formula  symmetry  system  method  average outward displacement of the defect's nearest neighbors [Å]  largest atomic shift in the host crystal [Å]
Ta2NbC3  P-3m1  neutral Nb vacancy (VNb), 24-atom simulation cell  PBE  0.032  0.107